Calculated properties

* triclinic Y2Sc6AlGaN10 in P1: SevenNet-l3i5 (machine-learned potential) bulk modulus 181 GPa
* orthorhombic ZrTiN in Pmn2_1: GGA-PBE bulk modulus 183 GPa